Computed values

Within DFT-PBEsol, Fe₅Pt₄Co [#47] is found to have a mass density of 14.38 g/cc, an average nearest-neighbor distance ⟨d_NN⟩ of 2.561 Å, a unit-cell parameter a of 2.664 Å, a lattice parameter b of 3.650 Å, a c of 13.29 Å and an average distance from the Co site to its 12 nearest neighbors of 2.573 Å.

Within DFT-PBEsol, YbHg₂P₂ [#164] is found to have a mass density of 9.922 g/cc, a unit-cell parameter a of 4.271 Å and an average distance from the Hg site to its 4 nearest neighbors of 2.662 Å.

Ba₄BiTe₂I [#139] was studied in DFT-r2SCAN, where its mass density equals 5.245 g/cc, its average nearest-neighbor distance ⟨d_NN⟩ equals 3.499 Å, its unit-cell parameter a equals 7.099 Å, its c equals 14.33 Å and its average distance from the Bi site to its 6 nearest neighbors equals 3.504 Å.

Within DFT-PBEsol, InGaNSb [P3m1] is found to have a mass density of 6.237 g/cc, an average nearest-neighbor distance ⟨d_NN⟩ of 2.183 Å, a unit-cell parameter a of 3.868 Å, a c of 6.582 Å and an average distance from the N site to its 4 nearest neighbors of 2.203 Å.

PbAu₂GeO₄ [#23] was studied in DFT-r2SCAN, where its mass density equals 9.284 g/cc, its average nearest-neighbor distance ⟨d_NN⟩ equals 1.958 Å, its unit-cell parameter a equals 5.667 Å, its lattice parameter b equals 6.645 Å, its c equals 7.008 Å and its average distance from the Au site to its 4 nearest neighbors equals 2.439 Å.

Within DFT-r2SCAN, PdNi₃ [#139] is found to have a mass density of 9.989 g/cc, an average nearest-neighbor distance ⟨d_NN⟩ of 2.546 Å, a unit-cell parameter a of 3.610 Å, a c of 14.41 Å and an average distance from the Pd site to its 12 nearest neighbors of 2.551 Å.

Nb4AlSn [I422] was studied in DFT-r2SCAN, where its mass density equals 7.713 g/cc, its average nearest-neighbor distance ⟨d_NN⟩ equals 2.695 Å, its unit-cell parameter a equals 6.397 Å, its c equals 5.443 Å and its average distance from the Nb site to its 5 nearest neighbors equals 2.773 Å.

Ti₄PbC₂Se [#187] was studied in DFT-r2SCAN, where its mass density equals 7.178 g/cc, its average nearest-neighbor distance ⟨d_NN⟩ equals 2.323 Å, its unit-cell parameter a equals 3.240 Å, its c equals 12.77 Å and its average distance from the Ti site to its 3 nearest neighbors equals 2.161 Å.

Na₃Ag₃As₂ [#166] was studied in DFT-HSE06, where its mass density equals 4.741 g/cc, its average nearest-neighbor distance ⟨d_NN⟩ equals 2.776 Å, its unit-cell parameter a equals 5.684 Å, its c equals 20.37 Å and its average distance from the As site to its 3 nearest neighbors equals 2.556 Å.

Within r2SCAN+D3(BJ), tantalum disulphide (TaS₂) [#187] is found to have a mass density of 7.006 g/cc, an average nearest-neighbor distance ⟨d_NN⟩ of 2.467 Å, a unit-cell parameter a of 3.321 Å, a c of 24.32 Å and an average distance from the S site to its 3 nearest neighbors of 2.467 Å. In experiments on TaS2 (hexagonal), the density is 6.86 g/cm³ (298 K).

Within DFT-r2SCAN, Co₄IrNiAl₆ [#99] (remark: doubtful) is found to have a mass density of 7.586 g/cc, an average nearest-neighbor distance ⟨d_NN⟩ of 2.472 Å, a unit-cell parameter a of 2.883 Å, a c of 17.08 Å and a mean first-shell distance ⟨R⟩ for the Co site of 2.574 Å.

Within DFT-r2SCAN, Ag12In3Bi [Im-3m] (-3.6% uniaxial strain along [001]) is found to have a mass density of 10.13 g/cc, an average nearest-neighbor distance ⟨d_NN⟩ of 2.921 Å, a minimum first-shell distance around In of 2.907 Å, a longest In–neighbour distance in the first coordination sphere of 3.048 Å and an average Poisson strain of 1.875 %.

SrCd₂Sn₂ [#11] was studied in DFT-r2SCAN, where its mass density equals 6.463 g/cc, its average nearest-neighbor distance ⟨d_NN⟩ equals 2.982 Å, its unit-cell parameter a equals 4.871 Å, its lattice parameter b equals 4.773 Å, its c equals 12.16 Å and its ∠(a, c) of the conventional cell equals 91.28 degrees.

Within DFT-HSE06, GaAl₃BN₅ [#160] is found to have a mass density of 3.965 g/cc, an average nearest-neighbor distance ⟨d_NN⟩ of 1.792 Å, a unit-cell parameter a of 3.016 Å, a c of 36.93 Å and an average distance from the Ga site to its 4 nearest neighbors of 1.905 Å.

Within DFT-r2SCAN, Li₃TaNb₂Co₃Al₃ [#1] is found to have a mass density of 6.640 g/cc, an average nearest-neighbor distance ⟨d_NN⟩ of 2.496 Å, a unit-cell parameter a of 7.295 Å, a lattice parameter b of 7.338 Å and a c of 7.367 Å.

Within DFT-PBEsol, CuSnBiSb [#6] is found to have a mass density of 7.062 g/cc, an average nearest-neighbor distance ⟨d_NN⟩ of 2.624 Å, a unit-cell parameter a of 7.445 Å, a lattice parameter b of 4.322 Å, a c of 7.497 Å and a ∠(a, c) of the conventional cell of 90.17 degrees.

Within DFT-r2SCAN, Al5N2Sb3 [Cm] is found to have a mass density of 4.394 g/cc, an average nearest-neighbor distance ⟨d_NN⟩ of 2.220 Å, a unit-cell parameter a of 12.15 Å, a lattice parameter b of 3.177 Å, a c of 11.03 Å and a ∠(a, c) of the conventional cell of 110.3 degrees.

Ga₂Ti₂O₇ [#12] was studied in DFT-HSE06, where its mass density equals 4.372 g/cc, its average nearest-neighbor distance ⟨d_NN⟩ equals 1.831 Å, its unit-cell parameter a equals 6.291 Å, its lattice parameter b equals 8.381 Å, its c equals 5.134 Å and its ∠(a, c) of the conventional cell equals 103.0 degrees.

Within DFT-r2SCAN, CaYCo₂Al [#44] is found to have a mass density of 4.891 g/cc, an average nearest-neighbor distance ⟨d_NN⟩ of 2.580 Å, a unit-cell parameter a of 3.916 Å, a lattice parameter b of 5.410 Å, a c of 8.775 Å and an average distance from the Al site to its 4 nearest neighbors of 2.496 Å.

Within DFT-PBEsol, LuAgO₂ [#194] is found to have a mass density of 8.482 g/cc, an average nearest-neighbor distance ⟨d_NN⟩ of 2.086 Å, a unit-cell parameter a of 3.398 Å, a c of 12.33 Å and an average distance from the Ag site to its 2 nearest neighbors of 2.041 Å.

Ni₆Al [#148] was studied in DFT-r2SCAN, where its mass density equals 8.256 g/cc, its average nearest-neighbor distance ⟨d_NN⟩ equals 2.382 Å, its unit-cell parameter a equals 10.36 Å, its c equals 2.463 Å and its average distance from the Ni site to its 14 nearest neighbors equals 2.581 Å.

Within DFT-r2SCAN, Y₃As₂Bi [#164] (P3m1 order with 33% unlike pairs) is found to have a mass density of 6.463 g/cc, an average nearest-neighbor distance ⟨d_NN⟩ of 2.955 Å, a unit-cell parameter a of 4.207 Å and a c of 20.97 Å.

Ba2Mg4Si3GeO14 [Pm] was studied in DFT-r2SCAN, where its mass density equals 3.644 g/cc, its average nearest-neighbor distance ⟨d_NN⟩ equals 1.784 Å, its unit-cell parameter a equals 7.600 Å, its lattice parameter b equals 6.692 Å, its c equals 7.638 Å and its ∠(a, c) of the conventional cell equals 118.0 degrees.

AuZnAs [#186] was studied in DFT-PBEsol, where its mass density equals 9.309 g/cc, its average nearest-neighbor distance ⟨d_NN⟩ equals 2.477 Å, its unit-cell parameter a equals 4.393 Å, its c equals 7.200 Å and its average distance from the Au site to its 6 nearest neighbors equals 2.606 Å.